DFT results

interstitial O atom near the interface of a SiO2 layer on Si(110), 5.7 Å into amorphous SiO2 from interface 2, bonded to 1 H + 1 O at charge 0 and to 1 H + 1 Si at charge -2; HISS (remark: one site in one model; a metastable level in HSE06; the defect moves or rebonds away from this site; the same calculation in HSE06 missed its lab check); transition level above valence band of Si (0/-1): 1.29 eV
interstitial H near the interface of HfSiO4 on Si(001), 0.2 Å into the amorphous HfSiO4 from interface 1, the upper (001) face of Si against HfSiO4, bonded to 1 Si at charge +1, bonded to 1 Si at charge -1; HISS (remark: one site in one model; a metastable level in HSE06; its rebonding leaves an atom further out short of a bond; its depth differs with its charge; the same calculation in HSE06 missed its lab check); transition level above valence band of Si (0/-1): 0.73 eV